La3BeInS7 [P63], (10-10) surface, ending in half a plane of In over S / r2SCAN / isotropic part of the surface stress tensor (positive for tension): 0.5 N/m
Pt5Ga3 [Cmmm], (010) surface, ending in half a plane of Pt over Ga / r2SCAN / isotropic part of the surface stress tensor (positive for tension): 2.9 N/m
(110)-oriented B1 lanthanum monotelluride surface, terminated by a half-occupied layer of LaTe, with LaTe beneath / r²SCAN+rVV10 / isotropic part of the surface stress tensor (positive for tension): 0.8 N/m
(001)-oriented Ti3Sn surface [Cmcm, orthorhombic], Ti3Sn-terminated, with Ti3Sn beneath / r2SCAN / isotropic part of the surface stress tensor (positive for tension): 1.7 N/m
(100)-oriented VW2Al surface [Ama2, orthorhombic], terminated by a half-occupied layer of W, with VWAl beneath / r2SCAN / isotropic part of the surface stress tensor (positive for tension): 0.9 N/m
(100)-oriented SrAg2Al5 surface [Immm, orthorhombic], SrAg2Al5-terminated, with SrAg2Al5 beneath / r2SCAN / isotropic part of the surface stress tensor (positive for tension): 1.7 N/m
(100)-oriented cubic Laves phase erbium dialuminide surface, terminated by a half-occupied layer of Er, with 2 Al beneath / r2SCAN / isotropic part of the surface stress tensor (positive for tension): 1.1 N/m
Ba6TeSe2S3 [C2/m], (100) surface, ending in Ba over BaSeS / r²SCAN+rVV10 / isotropic part of the surface stress tensor (positive for tension): 0.7 N/m
titanium triselenide (TiSe3) [P21/m, monoclinic], (100) surface plane, Se-terminated, with Ti beneath / r²SCAN+rVV10 / isotropic part of the surface stress tensor (positive for tension): 0.1 N/m
(001)-oriented Ba3Ga4Si2 surface [C2/m, monoclinic], Ga-terminated, with Ba and Si beneath / r2SCAN / isotropic part of the surface stress tensor (positive for tension): 0.6 N/m
(010)-oriented LaCF surface [C2/m, monoclinic], LaCF-terminated, with LaCF beneath / r2SCAN / isotropic part of the surface stress tensor (positive for tension): 0.4 N/m
Sr3Ag4Sb4 [Immm], (011) surface, ending in SrAg over Sb / r²SCAN+rVV10 / isotropic part of the surface stress tensor (positive for tension): 1.1 N/m
(001)-oriented V2Si surface [Pnma, orthorhombic], V-terminated, with Si beneath / r2SCAN / isotropic part of the surface stress tensor (positive for tension): 0.5 N/m
(101)-oriented Sc5Ir4Ag surface [P4/mmm, tetragonal], ScIr-terminated, with ScIr and ScAg beneath / r2SCAN / isotropic part of the surface stress tensor (positive for tension): 0.9 N/m
(112)-oriented CuNiCr2O8 surface [C2/m, monoclinic], O-terminated, with 2 O, O and Cr beneath / r²SCAN+U / isotropic part of the surface stress tensor (positive for tension): 1.0 N/m
discandium trisulfide (Sc2S3) [Fddd, orthorhombic], (010) surface plane, Sc2S3-terminated, with Sc2S3 beneath / r2SCAN / isotropic part of the surface stress tensor (positive for tension): 1.0 N/m